| Compound | System | Method | Remark | Dissociation energy at 0 K [eV] |
|---|---|---|---|---|
| the gas-phase dissociation C2F5CH2OH⁻ (in loosely held pieces) → C2F5 + CH2OH⁻ | parent molecule: 2,2,3,3,3-pentafluoro-1-propanol | ωB97M-V//ωB97X-D3(BJ) | not checked against measurements | 4.38 |
| gas-phase dissociation In(allyl)⁺ → In + allyl⁺ | - | ωB97M-V//ωB97X-D3(BJ) | not checked against measurements | 2.99 |
| gas-phase dissociation In(CH2SiMe3)Cl2⁻ → In(CH2SiMe3)Cl + Cl⁻ | - | ωB97M-V//ωB97X-D3(BJ) | not checked against measurements | 2.09 |
| gas-phase dissociation Pd(acac)2⁻ → Pd(acac)⁻ + acac | acac: acetylacetonato | ωB97M-V//ωB97X-D3(BJ) | not checked against measurements | 3.66 |
| gas-phase dissociation MoCpBr2⁺ → MoBr2⁺ + Cp | - | ωB97M-V//ωB97X-D3(BJ) | not checked against measurements | 5.05 |
| gas-phase bond cleavage in ZrF(OH)⁻ yielding Zr(OH) + F⁻ | - | ωB97M-V//ωB97X-D3(BJ) | not checked against measurements | 4.11 |
| gas-phase dissociation Ta(O)H(OiPr)2⁺ (rearranged) → Ta(O)H(OiPr) + OiPr⁺ (rearranged) | - | ωB97M-V//ωB97X-D3(BJ) | not checked against measurements | 3.77 |
| PO₂ + OH⁺ product channel in the gas-phase dissociation of PO₂(OH)⁺ | - | ωB97M-V//ωB97X-D3(BJ) | not checked against measurements | 5.57 |